First-principles data

Zn<sub>2</sub>Pb<sub>4</sub>I<sub>11</sub>Br (space group Pm)
functional: rVV10
average distance from the Zn site to its 6 nearest neighbors: 3.206 Å

BaSr<sub>3</sub>O<sub>3</sub> (space group Imm2), -0.5% isotropic strain within the (001) plane
functional: r2SCAN
harmonic average of the effective mass of holes over crystal directions: 0.591 m_e
energy difference ΔE with respect to the unstrained lattice: 0.176 meV/atom
average in-plane stress (tensile positive): -0.162 GPa

Bi<sub>3</sub>S<sub>4</sub> (space group R-3m), +0.8% isotropic strain within the (0001) plane
functional: LDA
mean atomic volume: 24.8 Å³ per atom

Al<sub>6</sub>PSb<sub>5</sub> (space group Pmmm), 1.5 GPa
functional: PBEsol
mean atomic volume: 20.2 Å³ per atom